Calculated properties

FeNa4O3 (space group Cc, #9), neutral Fe self-interstitial, supercell of 48 atoms / DFT-PBEsol / net spin moment of the cell 26 μB / largest spin moment on one atom 3.112 μB